Task: estimate the rev-vdW-DF2//r2SCAN+rVV10 result for Cl₂ on the clean wurtzite ZnO(10-10) surface (associative (non-dissociative) adsorption at 0.75 nm⁻²) (remark: not checked against measurements; at best metastable, as a reacted form is lower in r2SCAN+rVV10).
Answer: electronic adsorption energy ΔE_ads, exothermic negative -0.78 eV

Q: What does r2SCAN+rVV10 give for a shorted capacitor of wurtzite Al0.67Sc0.33N (0001) between Ti-ended TiN(111) electrodes (8 cation planes thick, ordered alloy with zigzag chains of the rarer cation, rock-salt TiN strained to fit the film, abrupt single-domain model, polarized from bottom to top, with one added H atom in the layer of cation plane 2 from the bottom, one per 55 Å², neutral cell) (remark: not checked against measurements; the electrode is strained by up to 5.6%)?
A: The d(H–Sc) from the added H to the nearest Sc, relaxed is 2.64 Å, the d(H–N) from the added H to the nearest N, relaxed is 1.03 Å and the d(H–Al) from the added H to the nearest Al, relaxed is 2.06 Å.